Computed values

Pb5CdS6 (space group P-3m1) was studied in SevenNet-l3i5 (machine-learned potential), where its elastic constant C44 equals 28.85 GPa, its Poisson's ratio (Hill average) equals 0.339, its longitudinal speed of sound in a polycrystal equals 3.419 km/s, its transverse speed of sound in a polycrystal equals 1.688 km/s and its elastic Debye temperature equals 190.6 K.

Within r2SCAN, BaCdTe2 (space group I-4m2) is found to have a mean electron effective mass of 0.42 electron masses.